Computed values

monoclinic Ga2O3, Ga-site Gd (GdGa), Ga(oct) site, charge state 0, [defect] = 1 × 10²⁰ cm⁻³ by r²SCAN + T-matrix and Boltzmann transport (remark: this method missed its lab check) => mean phonon-defect scattering rate (1.5 THz) 15 ns⁻¹, mean phonon-defect scattering rate (2 THz) 140 ns⁻¹, mean phonon-defect scattering rate (3 THz) 110 ns⁻¹, mean phonon-defect scattering rate (4 THz) 67 ns⁻¹, mean phonon-defect scattering rate (6 THz) 65 ns⁻¹
cubic diamond (C), substitutional Be (BeC), charge state +1, 3 unpaired electrons, free-carrier scattering neglected, defect concentration 1 × 10²⁰ cm⁻³ by r²SCAN + T-matrix and Boltzmann transport (remark: this method missed its lab check on dopants that give free carriers; leaves out scattering by the defect's spin or reorientation) => mean phonon-defect scattering rate (4 THz) 0.26 ns⁻¹, mean phonon-defect scattering rate (6 THz) 1.4 ns⁻¹, mean phonon-defect scattering rate (8 THz) 4.5 ns⁻¹, mean phonon-defect scattering rate (12 THz) 30 ns⁻¹, mean phonon-defect scattering rate (16 THz) 170 ns⁻¹, mean phonon-defect scattering rate (24 THz) 100 ns⁻¹
cubic In2O3, interstitial C atom (C_i), charge state +4, free-carrier scattering neglected, defect concentration 1 × 10²⁰ cm⁻³ by HSE06 (partly with r²SCAN force constants) + T-matrix and Boltzmann transport (remark: the same calculation in r2SCAN missed its lab check on dopants that give free carriers; the defect's scattering is probably a little low) => mean phonon-defect scattering rate (0.5 THz) 0.36 ns⁻¹, mean phonon-defect scattering rate (1 THz) 6.8 ns⁻¹, mean phonon-defect scattering rate (1.5 THz) 46 ns⁻¹, mean phonon-defect scattering rate (2 THz) 180 ns⁻¹, mean phonon-defect scattering rate (3 THz) 180 ns⁻¹, mean phonon-defect scattering rate (4 THz) 160 ns⁻¹
zincblende ZnSe, Zn-site Al (AlZn), charge state +1, free-carrier scattering neglected, defect concentration 1 × 10²⁰ cm⁻³ by HSE06 (partly with r²SCAN force constants) + T-matrix and Boltzmann transport (remark: the same calculation in r2SCAN missed its lab check on dopants that give free carriers; the defect's scattering is probably a little low) => mean phonon-defect scattering rate (0.5 THz) 0.012 ns⁻¹, mean phonon-defect scattering rate (1 THz) 0.23 ns⁻¹, mean phonon-defect scattering rate (1.5 THz) 2.3 ns⁻¹, mean phonon-defect scattering rate (2 THz) 19 ns⁻¹, mean phonon-defect scattering rate (3 THz) 57 ns⁻¹
zincblende SiC, Si-site Y (YSi), neutral charge state, 1 unpaired electron, defect concentration 1 × 10²⁰ cm⁻³ by HSE06 (partly with r²SCAN force constants) + T-matrix and Boltzmann transport (remark: the same calculation in r2SCAN missed its lab check; leaves out scattering by the defect's spin or reorientation; from a small supercell, whose images affect the defect strongly) => mean phonon-defect scattering rate (2 THz) 1.9 ns⁻¹, mean phonon-defect scattering rate (3 THz) 70 ns⁻¹, mean phonon-defect scattering rate (4 THz) 290 ns⁻¹, mean phonon-defect scattering rate (6 THz) 99 ns⁻¹, mean phonon-defect scattering rate (8 THz) 110 ns⁻¹, mean phonon-defect scattering rate (12 THz) 81 ns⁻¹
diamond-cubic Ge in Fd-3m, Na on Ge's site, charge -3, Na relaxed off the site, like an interstitial beside a vacancy, no free-carrier scattering, 1e20 defects/cm³ by HSE06 (partly with r²SCAN force constants) + T-matrix and Boltzmann transport (remark: the same calculation in r2SCAN missed its lab check on dopants that give free carriers; from a small supercell, whose images affect the defect strongly; rough, as an atom is too loosely held to be harmonic) => mean phonon-defect scattering rate (0.5 THz) 0.23 ns⁻¹, mean phonon-defect scattering rate (1 THz) 4.9 ns⁻¹, mean phonon-defect scattering rate (1.5 THz) 62 ns⁻¹, mean phonon-defect scattering rate (2 THz) 150 ns⁻¹, mean phonon-defect scattering rate (3 THz) 96 ns⁻¹, mean phonon-defect scattering rate (4 THz) 79 ns⁻¹
beta-Si3N4, Si-site Pb (PbSi), neutral charge state, defect density 1×10²⁰ cm⁻³ by HSE06 (partly with r²SCAN force constants) + T-matrix and Boltzmann transport (remark: the same calculation in r2SCAN missed its lab check; this method makes the pure crystal's conductivity far too high) => mean phonon-defect scattering rate (2 THz) 33 ns⁻¹, mean phonon-defect scattering rate (3 THz) 650 ns⁻¹, mean phonon-defect scattering rate (4 THz) 240 ns⁻¹, mean phonon-defect scattering rate (6 THz) 110 ns⁻¹, mean phonon-defect scattering rate (8 THz) 160 ns⁻¹, mean phonon-defect scattering rate (12 THz) 140 ns⁻¹